Simulation summary

r2SCAN+rVV10 run on distorted cubic TaN(100) without adsorbates, surface Ta atom (bonded to 5 N, and to Cl of the adsorbate; 0.7 Å below the adsorbate-free surface's top heavy atom; one of 2 alike) beside intact adsorbed ZrCl4, coverage 0.65 × 10¹⁴ cm⁻² (remark: the thin slab distorts; the surface is metastable, as it has a lower form) finished: minimum Ta–N bond length = 2.14 Å, largest bond length d(Ta–N) = 2.31 Å, distance from surface Ta to the bonded Cl atom of the adsorbate = 2.54 Å
r2SCAN+rVV10 run on α-cristobalite SiO2(101) with 4.9 single silanols per nm², Ta atom (in a molecule with no bond to the surface; bonded to 5 N) of intact adsorbed Ta(NMe2)5, coverage 0.61 per nm² (remark: at best metastable, as a reacted form is lower) finished: minimum Ta–N bond length = 1.96 Å, largest bond length d(Ta–N) = 2.10 Å, height h above the top non-H atom of the adsorbate-free slab = 3.5 Å